A surface O atom (bonded to 2 Mo, and to Hf of the adsorbate; 0.5 Å above the adsorbate-free surface's top heavy atom) beside the adsorbed product of the step HfCl4 → HfCl3* + Cl* on p(2×1)-O/Mo(110) (0.5 ML, threefold hollow) (coverage 0.89 per nm²) was studied in r²SCAN+rVV10 (remark: the product may have lower forms), where its shortest O–Mo bond equals 2.08 angstrom, its longest O–Mo bond equals 2.16 angstrom and its d(O–Hf_ads) equals 1.96 angstrom.